DFT results

Task: estimate the BLYP result for In$_3$PAs$_2$ (space group #8) (remark: doubtful: it includes the strain energy of another functional's geometry).
Answer: energy relative to the Pm ordering with 44% unlike pairs 1.702 meV per atom